compound & space group & case & method & remark & result \\
\hline
process SnH(NH₂)(g) + e⁻ → Sn(NH₂)(g) + H⁺(g) + 2e⁻ & - & - & PBE0-D3(BJ)//ωB97X-D3(BJ) & not checked against measurements & 0 K thermochemical limit for the reaction 16.24 eV \\
interstitial H in amorphous In-Ga-Zn oxide (In:Ga:Zn = 4:1:1) & - & 174-atom sample no. 2, Fermi level at the conduction band minimum, against ½H2 & DD-PBE0 & a learned potential made the glass; the activation energy is too high, to judge by measurements & ΔEf(min) + ΔEm(long-range) for charge state +1 0.34 eV \\
gaseous Rh(PF3)2 & - & name: bis(trifluorophosphine)rhodium & ωB97M-V//ωB97X-D3(BJ) & not checked against measurements & adiabatic IP 7.50 eV; vertical electron affinity 1.68 eV; electron affinity E(optimized neutral) − E(optimized anion) 2.42 eV; anion VDE 3.13 eV \\
α-quartz SiO2 & P3221 & Ga on Si's site next to N on O's site, charge +1, spin 1/2, about C1 symmetry, nucleus: N with 1 O at 1.33 Å, 1 Si at 1.82 Å and 1 Ga at 1.95 Å, part of the defect and with the most spin & DD-PBE0 on HSE06 geometries & - & isotropic part of the nitrogen-14 hyperfine tensor 48.0 MHz; ¹⁴N anisotropic hyperfine constant b (A∥ = a + 2b) 37.2 MHz; CQ(¹⁴N) 4.80 MHz; Voronoi atomic spin population ρ 0.705 electrons \\
Mg-alloyed BaTiO₃ perovskite with 1 Mg on the Ba sublattice per 8 formula units & - & fully relaxed, space group P4mm, pseudocubic a ≤ b ≤ c, single-domain response at constant strain, 0 K & DFT-LDA & the same calculation in r2SCAN+rVV10 missed its lab check; the cell is polar, so this may be a frozen ferroelectric's response & dielectric constant along b between fields of ±1 MV/cm 117; induced polarization ΔP along b at E = 1 MV/cm 10.29 μC cm⁻²; volumetric capacitive energy density at 1 MV cm⁻¹ along b 4.52 J/cm³ \\
monoclinic (P21/c) ZrO2 with Sc on 6.25% of the cation sites and compensating vacancies on 1.56% of the O sites & - & stress-free, one quasi-random Zr30Sc2O63 cell & HSE06 on r2SCAN+rVV10 geometries & not checked against measurements & E − E_Pca2_1 -63.8 meV per formula unit \\
antifluorite diiridium phosphide & - & - & GGA-PBEsol & not checked against measurements; the lattice has imaginary phonons at 295 K in one or more functionals & squared intraband plasma frequency in energy units, ħ²ω_p² 61.2 eV² \\
Si₃N₄(0001) (β phase, NH₂: 6.0 nm⁻², NH: 6.0 nm⁻²) & - & C atom (in C10H14IrO4; bonded to 3 H and C; one of 4 alike) of the adsorbed product of the step N-H* + Ir(acac)3 → N-Ir(acac)2* + Hacac, areal coverage of 0.67 per square nanometer & PBEsol ΔSCF on r2SCAN+rVV10 geometries & its lab check passed, but had no case like this; the product may have lower forms & C 1s XPS peak position on a binding-energy scale zeroed at the adsorbate-free surface's vacuum level and calibrated with one measured line 289.78 eV \\
product adduct in the gas-phase ligand-exchange reaction of RhCl(CO)₂ with Zn(C₂H₅)₂ to give Rh(C₂H₅)(CO)₂ and Zn(C₂H₅)Cl & - & singlet state & r2SCAN-D4//ωB97X-D3(BJ) & not checked against measurements & relative enthalpy ΔH at 298 K (isolated reactants taken as zero) -168.3 kJ/mol \\
IGZO & #10 & Mn dopant on a Ga site (Mn_Ga), cation-ordered structure, lowest-energy configuration for each charge state & HSE & the supercell may bias an open shell's anisotropy; not checked against measurements & linear strain dependence of the formation energy under in-plane biaxial tension on (001), defect charge +1, Fermi level pinned at the valence band edge 32 meV/%; slope of defect formation energy vs. tensile strain, uniaxial stress along [100], charge +1, Fermi level at the valence band edge 29 meV/% \\
Nb adatom on free-standing 1L 1H-MoS₂ with a V_Mo + 3V_S defect complex of adjacent sites, cut from the upper face & - & - & RPBE on r2SCAN+rVV10 geometries & the same calculation in r2SCAN+rVV10 missed its lab check & binding energy at the global-minimum site with respect to the free atom, positive if bound 8.09 eV; relative energy of the permeation transition state (reference: isolated atom) -6.17 eV; energy at the most stable site relative to an adatom on the pristine sheet -5.93 eV; energy of the penetration transition state referenced to the adatom on the pristine sheet -4.02 eV \\
TiAl3 & I4/mmm & B migration by the interstitial mechanism & r²SCAN & not checked against measurements & migration energy for three-dimensional diffusion excluding zero-point energy 2.02 eV; activation barrier for 3D migration including zero-point vibrational energy 2.00 eV \\